First-principles data

- atomic H adsorbed on Rh(211) precovered with 3.7 Si per nm², 1.07 nm² cell: r2SCAN+rVV10//rev-vdW-DF2 (remark: the same calculation in rev-vdW-DF2 missed its lab check on clean surfaces; the slab's lower magnetic state isn't used) energy of formation from H2(g) -0.71 eV, weakening of adsorption relative to the clean surface (positive if weaker) -0.03 eV
- CH3CHI* on F-precovered Ir(111), 11.6 F nm⁻², 1.03 nm² cell: rev-vdW-DF2 (remark: this method missed its lab check on clean surfaces) ΔE_f (vs. CH4(g), HI(g), H2(g)) -0.80 eV